Relaxed structures from a DFT study of the Ga vacancy at the As core of the Frank partial of vacancy type in GaAs (F-43m)

They can include metastable forms and reference structures, such as a clean host or a free molecule. Learned potentials proposed many of the starting structures, and made any amorphous part.

The defect in the dipole's cell (As308Ga307, charge +1), relaxed in r2SCAN:
615
Lattice="21.3215 -21.2769 -1.8854 20.0624 21.2769 1.9412 0 0 16.0337" pbc="T T T"
Ga 10.257 -3.674 -0.064
Ga 23.983 -14.365 0.03
As 24.016 -11.894 0.05
Ga 26.353 -11.087 0.049
As 26.315 -8.615 0.049
Ga 14.816 -7.375 0.05
Ga 7.862 -6.668 0.026
As 21.716 -5.311 0.044
As 14.836 -4.929 0.048
Ga 24.022 -4.555 0.042
Ga 17.188 -4.319 0.048
As 7.894 -4.202 0.014
Ga 3.344 -2.992 0.013
As 24.097 -2.118 0.031
Ga 29.527 -1.681 0.033
Ga 19.547 -1.164 0.048
Ga 26.359 -1.23 0.016
Ga 12.591 -0.679 0.032
As 3.47 -0.519 0.021
As 37.714 -0.33 0.038
As 19.106 -18.33 0.079
Ga 21.494 -17.577 0.078
As 21.608 -15.116 0.053
Ga 16.957 -14.093 0.063
As 17.019 -11.626 0.058
Ga 19.37 -10.946 0.055
Ga 12.44 -10.41 0.063
As 19.393 -8.492 0.052
As 12.453 -7.953 0.072
Ga 21.721 -7.759 0.051
Ga 28.527 -7.581 0.07
As 33.116 -7.365 0.073
Ga 35.318 -6.195 0.065
As 28.514 -5.181 0.053
Ga 30.554 -3.852 0.059
As 35.298 -3.685 0.057
Ga 37.657 -2.819 0.052
As 17.226 -1.893 0.059
As 12.596 1.694 0.802
As 13.978 7.776 1.797
Ga 27.514 -14.417 1.905
Ga 16.265 8.629 1.899
As 16.345 11.071 1.947
As 18.654 14.337 1.95
As 21.041 17.556 1.947
As 25.134 -15.17 2.045
As 27.549 -11.863 2.04
As 8.965 -7.578 2.039
Ga 11.314 -6.975 2.046
As 25.16 -5.332 2.049
As 11.316 -4.484 2.045
Ga 13.71 -4.076 2.049
As 4.49 -3.865 2.021
Ga 6.872 -3.212 2.03
As 20.678 -2.014 2.042
As 27.716 -1.949 2.044
As 13.657 -1.645 2.05
Ga 22.99 -1.256 2.04
Ga 16.056 -1.047 2.035
As 7.122 -0.718 2.03
As 34.066 -0.28 2.034
Ga 4.761 0.261 2.004
Ga 38.952 0.47 2.041
Ga 31.866 1.004 2.021
As 22.972 1.173 2.024
As 16.195 1.354 2.029
Ga 25.284 1.944 2.02
Ga 18.483 2.123 2.018
As 4.903 2.736 1.986
As 32.153 3.484 2.008
Ga 7.25 3.586 2.002
Ga 34.54 4.041 2.012
As 25.287 4.352 2.003
As 18.477 4.55 1.985
Ga 27.635 4.921 2.003
Ga 20.786 5.309 1.988
Ga 13.8 5.386 2.04
As 7.584 6.028 1.956
As 34.66 6.526 1.999
As 27.723 7.353 1.988
As 20.832 7.746 1.966
Ga 30.104 7.857 1.992
Ga 23.153 8.472 1.977
As 30.133 10.314 1.984
As 23.191 10.913 1.967
Ga 11.788 11.445 1.975
Ga 25.532 11.586 1.973
Ga 18.647 11.882 1.957
As 25.561 14.031 1.963
Ga 20.989 15.1 1.956
As 22.666 -18.414 2.091
Ga 17.94 -17.478 2.082
As 18.077 -15.001 2.066
Ga 20.445 -14.276 2.06
As 20.506 -11.811 2.059
As 13.561 -11.334 2.057
Ga 22.851 -11.059 2.052
Ga 15.914 -10.71 2.062
Ga 29.73 -10.617 2.079
As 22.86 -8.597 2.055
As 15.933 -8.253 2.06
As 29.791 -8.144 2.05
Ga 25.173 -7.788 2.052
Ga 18.284 -7.617 2.058
Ga 31.907 -6.726 2.065
As 18.297 -5.175 2.054
Ga 20.617 -4.455 2.051
Ga 27.408 -4.379 2.056
As 31.892 -4.223 2.061
Ga 34.065 -2.894 2.053
As 9.791 9.903 2.105
As 11.316 5.093 2.237
As 12.607 1.699 3.291
As 10.538 7.574 3.27
Ga 12.822 8.408 3.823
Ga 14.97 2.204 3.935
As 17.395 7.818 3.917
As 17.514 17.623 3.944
Ga 19.879 18.407 3.948
As 19.964 20.88 3.934
Ga 26.33 -11.079 4.031
Ga 12.448 -10.395 4.046
As 12.457 -7.938 4.027
Ga 7.866 -6.656 4.047
Ga 3.345 -2.98 4.02
As 17.219 -1.879 4.026
Ga 29.528 -1.689 4.011
Ga 19.542 -1.155 4.028
As 3.477 -0.502 3.995
As 37.708 -0.336 4.043
Ga 1.149 0.393 3.984
As 30.527 0.504 4.03
Ga 35.359 0.534 4.03
As 26.385 1.144 4.04
As 19.523 1.278 4.048
Ga 21.834 2.02 4.022
As 8.491 2.618 3.983
As 35.618 3.062 4.021
Ga 3.73 3.634 3.969
As 28.727 4.115 4.028
As 21.884 4.454 3.999
Ga 31.117 4.48 4.026
As 15.073 4.599 3.965
Ga 24.201 5.185 4.019
Ga 17.365 5.39 3.979
As 31.216 6.936 4.003
Ga 33.582 7.482 4.007
As 24.266 7.614 3.981
Ga 26.609 8.266 3.97
Ga 19.71 8.597 3.96
As 26.649 10.699 3.971
As 12.983 10.82 3.97
As 19.764 11.041 3.966
Ga 29.024 11.238 3.985
Ga 15.207 11.845 3.961
Ga 22.089 11.789 3.972
As 22.124 14.243 3.963
As 15.183 14.308 3.953
Ga 24.475 14.946 3.971
Ga 17.498 15.16 3.954
As 19.105 -18.333 4.092
Ga 21.491 -17.58 4.094
As 21.594 -15.118 4.072
Ga 23.956 -14.356 4.05
Ga 16.96 -14.098 4.071
As 24.001 -11.891 4.06
As 17.023 -11.631 4.065
Ga 19.375 -10.948 4.068
As 26.315 -8.612 4.055
As 19.398 -8.494 4.063
Ga 21.727 -7.764 4.064
Ga 28.54 -7.601 4.063
Ga 14.817 -7.353 4.063
As 33.088 -7.404 4.066
Ga 35.295 -6.219 4.065
As 21.72 -5.315 4.058
As 28.517 -5.197 4.054
As 14.83 -4.902 4.066
Ga 24.027 -4.563 4.06
Ga 17.185 -4.305 4.052
As 7.899 -4.184 4.051
Ga 30.552 -3.86 4.064
As 35.287 -3.702 4.053
Ga 10.261 -3.645 4.148
Ga 37.647 -2.829 4.059
As 24.096 -2.125 4.052
Ga 26.357 -1.237 4.056
Ga 12.623 -0.661 4.074
Ga 8.229 0.113 4.121
Ga 10.873 3.435 4.077
As 10.321 -1.215 4.783
Ga 28.602 1.827 4.789
Ga 9.492 7.512 5.649
As 13.929 7.569 5.837
As 7.361 6.16 5.853
Ga 16.212 8.539 5.916
As 9.61 10.005 5.946
Ga 11.72 11.392 5.948
Ga 27.505 -14.33 6.014
As 8.983 -7.587 6.045
As 4.468 -3.865 6.027
Ga 6.829 -3.178 6.043
As 20.641 -2.018 6.046
Ga 22.959 -1.265 6.048
Ga 16.169 -0.991 6.036
As 34.124 -0.316 6.042
Ga 4.654 0.334 6.008
Ga 31.925 0.879 6.031
As 22.92 1.164 6.027
Ga 25.204 1.906 6.029
Ga 18.343 2.138 6.027
As 4.942 2.816 5.973
As 32.151 3.417 6.018
Ga 7.362 3.61 5.972
Ga 34.526 4.03 6.024
As 25.32 4.336 6.011
As 18.462 4.562 6
Ga 13.853 5.122 5.998
Ga 27.656 5.056 6.008
Ga 20.776 5.299 6
As 34.661 6.517 6.014
As 27.71 7.452 5.994
As 20.837 7.74 5.96
Ga 30.109 7.877 6
Ga 23.157 8.476 5.978
As 30.143 10.33 5.992
As 23.198 10.916 5.976
As 16.311 11.003 5.962
Ga 25.543 11.572 5.983
Ga 18.617 11.853 5.97
As 25.57 14.024 5.977
As 18.639 14.315 5.96
Ga 20.979 15.093 5.964
As 21.039 17.553 5.953
As 22.69 -18.406 6.099
Ga 17.939 -17.476 6.092
As 25.149 -15.158 6.058
As 18.078 -14.997 6.081
Ga 20.446 -14.273 6.081
As 20.514 -11.809 6.076
As 27.515 -11.82 6.06
As 13.552 -11.314 6.063
Ga 22.862 -11.058 6.076
Ga 15.913 -10.719 6.066
Ga 29.706 -10.629 6.068
As 22.872 -8.597 6.073
As 15.933 -8.268 6.057
As 29.792 -8.165 6.065
Ga 25.191 -7.799 6.075
Ga 18.28 -7.617 6.064
Ga 11.364 -7.094 6.057
Ga 31.902 -6.744 6.068
As 25.172 -5.342 6.068
As 18.289 -5.175 6.057
As 11.405 -4.661 6.054
Ga 20.608 -4.457 6.058
Ga 27.433 -4.421 6.082
As 31.891 -4.236 6.066
Ga 13.725 -3.964 6.059
Ga 34.077 -2.921 6.059
As 27.735 -1.98 6.063
As 13.814 -1.496 6.068
As 6.908 -0.646 6.053
Ga 38.956 0.465 6.05
As 15.992 1.418 6.05
As 12.049 3.479 6.202
As 10.364 -1.19 7.312
Ga 28.599 1.825 7.262
As 10.694 6.874 7.66
Ga 8.316 0.197 7.926
As 17.418 7.799 7.923
Ga 12.806 8.237 7.863
As 12.897 10.699 7.94
Ga 15.132 11.788 7.95
As 19.985 20.882 7.945
Ga 7.871 -6.656 8.04
As 14.835 -4.929 8.037
As 7.912 -4.187 8.022
Ga 10.269 -3.623 7.956
Ga 3.352 -2.965 8.029
Ga 29.525 -1.7 8.041
Ga 26.356 -1.244 8.046
As 3.489 -0.48 8.036
Ga 1.156 0.399 8.019
As 30.521 0.497 8.029
As 26.385 1.14 8.024
As 19.529 1.278 8.006
Ga 21.837 2.021 8.026
As 8.572 2.803 7.987
As 35.619 3.058 8.029
Ga 3.768 3.643 7.982
As 28.724 4.12 7.996
Ga 10.688 4.354 8.019
As 15.087 4.547 8.03
As 21.884 4.455 8.008
Ga 31.116 4.48 8.004
Ga 24.199 5.187 7.994
Ga 17.365 5.37 8.022
As 31.215 6.937 8.003
Ga 33.578 7.496 8.01
As 24.261 7.616 7.988
Ga 26.606 8.263 8.013
Ga 19.724 8.589 7.955
As 26.649 10.695 7.997
As 19.763 11.035 7.971
Ga 29.021 11.234 7.995
Ga 22.088 11.788 7.978
As 22.12 14.242 7.97
As 15.153 14.271 7.954
Ga 24.469 14.944 7.974
Ga 17.476 15.143 7.958
As 17.507 17.612 7.95
Ga 19.879 18.406 7.955
As 19.113 -18.328 8.096
Ga 21.504 -17.574 8.099
As 21.618 -15.113 8.086
Ga 23.991 -14.355 8.088
Ga 16.959 -14.091 8.083
As 24.021 -11.891 8.09
As 17.024 -11.624 8.075
Ga 26.355 -11.085 8.102
Ga 19.377 -10.943 8.078
Ga 12.441 -10.406 8.077
As 26.337 -8.621 8.09
As 19.398 -8.49 8.071
As 12.454 -7.949 8.085
Ga 21.729 -7.761 8.075
Ga 28.588 -7.665 8.122
Ga 14.817 -7.37 8.05
As 33.087 -7.425 8.065
Ga 35.29 -6.23 8.073
As 21.719 -5.311 8.065
As 28.548 -5.245 8.091
Ga 24.028 -4.563 8.069
Ga 17.182 -4.302 8.056
Ga 30.56 -3.87 8.077
As 35.286 -3.71 8.068
Ga 37.645 -2.833 8.067
As 24.09 -2.124 8.053
As 17.213 -1.875 8.062
Ga 19.535 -1.155 8.056
Ga 12.676 -0.584 8.075
As 37.708 -0.339 8.056
Ga 35.359 0.531 8.053
Ga 14.913 2.146 8.175
As 12.56 1.744 8.863
Ga 9.457 7.53 9.661
As 7.372 6.14 9.909
As 14.075 7.691 9.869
Ga 16.326 8.612 9.928
As 9.601 9.983 9.932
Ga 11.722 11.366 9.942
As 4.502 -3.854 10.027
Ga 6.886 -3.193 10.022
As 13.688 -1.715 10.048
As 7.157 -0.685 9.996
As 34.064 -0.286 10.049
Ga 4.803 0.298 10.013
Ga 31.865 0.997 10.036
As 22.964 1.178 10.035
Ga 25.278 1.947 10.033
Ga 18.5 2.116 10.039
As 4.965 2.796 10.001
As 32.152 3.479 10.024
Ga 7.369 3.57 9.983
Ga 34.539 4.039 10.028
As 25.281 4.355 10.018
As 18.487 4.545 10.026
Ga 27.631 4.921 10.019
Ga 13.985 5.294 10.048
Ga 20.79 5.309 10.017
As 34.662 6.525 10.016
As 27.722 7.353 10.003
As 20.835 7.746 9.972
Ga 30.103 7.856 10.008
Ga 23.155 8.475 9.987
As 30.135 10.312 10
As 23.199 10.917 9.983
As 16.319 11.052 9.956
Ga 25.539 11.591 9.989
Ga 18.627 11.879 9.968
As 25.571 14.037 9.978
As 18.647 14.333 9.964
Ga 20.987 15.105 9.971
As 21.046 17.564 9.962
As 22.689 -18.41 10.105
Ga 17.942 -17.476 10.097
As 25.184 -15.178 10.095
As 18.082 -14.997 10.087
Ga 27.569 -14.397 10.092
Ga 20.452 -14.274 10.091
As 27.559 -11.882 10.124
As 20.514 -11.809 10.085
As 13.561 -11.335 10.07
Ga 22.863 -11.058 10.095
Ga 29.797 -10.794 10.13
Ga 15.913 -10.706 10.075
As 22.873 -8.597 10.083
As 15.929 -8.25 10.069
As 29.849 -8.279 10.139
Ga 25.193 -7.799 10.094
As 8.965 -7.584 10.051
Ga 18.278 -7.61 10.07
Ga 11.312 -6.976 10.058
Ga 31.914 -6.761 10.075
As 25.172 -5.343 10.078
As 18.288 -5.167 10.064
As 11.321 -4.49 10.054
Ga 20.608 -4.449 10.064
Ga 27.437 -4.431 10.088
As 31.899 -4.25 10.072
Ga 13.725 -4.113 10.055
Ga 34.064 -2.904 10.064
As 20.665 -2.008 10.054
As 27.719 -1.988 10.065
Ga 22.977 -1.252 10.053
Ga 16.061 -1.051 10.066
Ga 38.953 0.472 10.054
As 16.227 1.348 10.052
As 11.579 4.736 10.375
As 12.737 1.499 11.383
As 10.869 6.829 11.503
Ga 12.885 8.307 11.86
As 19.964 20.881 11.949
As 12.456 -7.946 12.039
As 7.893 -4.197 12.049
Ga 3.35 -2.98 12.022
Ga 29.53 -1.703 12.032
As 3.484 -0.503 11.983
Ga 1.158 0.396 11.993
As 30.527 0.493 12.046
Ga 35.361 0.535 12.043
As 26.383 1.143 12.048
Ga 21.842 2.021 12.043
Ga 15.03 2.16 11.989
As 8.535 2.54 12.002
As 35.619 3.063 12.036
Ga 3.766 3.623 12.004
As 28.726 4.112 12.041
As 21.886 4.455 12.027
Ga 31.116 4.479 12.039
Ga 24.201 5.187 12.038
Ga 17.375 5.375 12.032
As 31.213 6.935 12.018
Ga 33.58 7.482 12.021
As 24.262 7.616 11.995
As 17.433 7.806 11.952
Ga 26.606 8.265 11.985
Ga 19.736 8.593 11.978
As 26.649 10.697 11.987
As 12.892 10.754 11.968
As 19.764 11.041 11.973
Ga 29.024 11.234 11.999
Ga 15.141 11.8 11.958
Ga 22.09 11.793 11.982
As 22.129 14.249 11.975
As 15.159 14.279 11.963
Ga 24.481 14.953 11.982
Ga 17.48 15.146 11.966
As 17.508 17.614 11.958
Ga 19.875 18.405 11.961
As 19.11 -18.328 12.104
Ga 21.5 -17.581 12.108
As 21.618 -15.118 12.094
Ga 23.995 -14.369 12.104
Ga 16.955 -14.095 12.086
As 24.028 -11.9 12.099
As 17.017 -11.627 12.08
Ga 26.368 -11.099 12.131
Ga 19.369 -10.945 12.084
Ga 12.446 -10.4 12.059
As 26.342 -8.63 12.102
As 19.391 -8.491 12.075
Ga 21.719 -7.758 12.078
Ga 28.597 -7.677 12.135
Ga 14.817 -7.368 12.083
As 33.111 -7.328 12.092
Ga 7.86 -6.666 12.054
Ga 35.321 -6.182 12.081
As 21.713 -5.31 12.069
As 28.554 -5.253 12.096
As 14.834 -4.926 12.085
Ga 24.019 -4.557 12.071
Ga 17.183 -4.312 12.072
Ga 30.565 -3.874 12.079
As 35.298 -3.679 12.069
Ga 37.657 -2.817 12.073
As 24.088 -2.12 12.061
As 17.221 -1.886 12.055
Ga 19.542 -1.158 12.052
Ga 26.353 -1.239 12.059
Ga 12.666 -0.806 12.099
As 37.713 -0.328 12.058
Ga 8.223 0.054 12.118
As 19.535 1.275 12.072
Ga 10.99 3.077 12.107
As 15.082 4.555 12.069
Ga 10.258 -3.68 12.159
As 10.324 -1.26 12.794
Ga 28.601 1.821 12.799
Ga 9.972 6.274 13.736
As 7.471 5.923 13.927
As 14.023 7.663 13.9
Ga 16.289 8.584 13.949
As 4.454 -3.884 14.037
Ga 6.816 -3.222 14.048
As 6.882 -0.709 14.043
Ga 4.626 0.276 14.024
Ga 31.927 0.882 14.045
As 22.924 1.165 14.047
Ga 25.208 1.908 14.041
As 4.929 2.736 14.008
As 32.15 3.419 14.032
Ga 7.345 3.453 14.003
Ga 34.525 4.031 14.038
As 25.325 4.337 14.025
As 18.463 4.555 14.048
Ga 27.659 5.056 14.022
Ga 13.835 5.253 14.043
Ga 20.78 5.3 14.032
As 34.657 6.518 14.028
As 27.707 7.451 14.009
As 20.842 7.739 13.988
Ga 30.106 7.876 14.015
Ga 23.162 8.474 13.999
As 30.14 10.328 14.008
As 23.194 10.913 13.989
As 16.317 11.038 13.963
Ga 11.799 11.512 14.003
Ga 25.539 11.568 13.996
Ga 18.624 11.87 13.971
As 25.565 14.018 13.989
As 18.646 14.328 13.971
Ga 20.985 15.099 13.975
As 21.043 17.558 13.965
As 22.682 -18.415 14.114
Ga 17.939 -17.476 14.106
As 25.222 -15.183 14.08
As 18.074 -14.997 14.092
Ga 20.441 -14.275 14.089
As 27.588 -11.924 14.113
As 20.507 -11.809 14.086
As 13.548 -11.314 14.079
Ga 22.853 -11.056 14.089
Ga 15.909 -10.72 14.086
As 22.862 -8.593 14.081
As 15.929 -8.27 14.082
Ga 25.177 -7.786 14.084
As 8.975 -7.592 14.06
Ga 18.276 -7.62 14.081
Ga 11.361 -7.116 14.071
Ga 31.91 -6.729 14.113
As 25.166 -5.331 14.073
As 18.287 -5.181 14.075
As 11.405 -4.69 14.069
Ga 20.605 -4.458 14.073
Ga 27.424 -4.399 14.07
As 31.897 -4.22 14.092
Ga 13.732 -4.015 14.089
Ga 34.083 -2.91 14.08
As 20.645 -2.02 14.066
As 27.737 -1.965 14.055
As 13.825 -1.558 14.113
Ga 22.962 -1.263 14.062
Ga 16.177 -1.019 14.078
As 34.128 -0.309 14.059
Ga 38.963 0.471 14.063
As 16.028 1.393 14.093
Ga 18.374 2.13 14.06
As 11.49 4.359 14.144
As 9.802 10.041 14.108
Ga 27.67 -14.478 14.151
Ga 29.789 -10.753 14.193
As 29.841 -8.22 14.181
As 10.304 -1.25 15.319
Ga 28.601 1.831 15.274
As 10.358 7.998 15.39
Ga 12.768 8.472 15.787
Ga 8.219 0.076 15.967
Ga 1.152 0.393 16.036
As 30.525 0.511 16.044
As 26.387 1.15 16.036
As 19.539 1.269 16.04
As 35.619 3.062 16.043
Ga 3.758 3.623 16.006
As 28.726 4.125 16.011
As 21.896 4.451 16.029
Ga 31.118 4.482 16.02
Ga 24.208 5.185 16.012
Ga 17.315 5.384 16.037
As 31.214 6.939 16.019
Ga 33.576 7.497 16.026
As 24.262 7.613 16.009
As 17.424 7.811 15.964
Ga 26.606 8.261 16.031
Ga 19.731 8.591 15.985
As 26.643 10.692 16.013
As 13 10.873 15.986
As 19.758 11.037 15.981
Ga 29.016 11.231 16.011
Ga 22.083 11.784 15.991
Ga 15.218 11.876 15.975
As 22.113 14.236 15.984
As 15.191 14.336 15.973
Ga 24.46 14.931 15.986
Ga 17.507 15.176 15.976
As 17.524 17.637 15.966
Ga 19.892 18.416 15.969
As 19.993 20.888 15.955
Ga 35.363 0.536 16.07
Ga 21.846 2.017 16.051
As 8.466 2.581 16.077
As 14.987 4.601 16.079
Ga 14.958 2.207 16.167
Ga 10.816 3.45 16.312
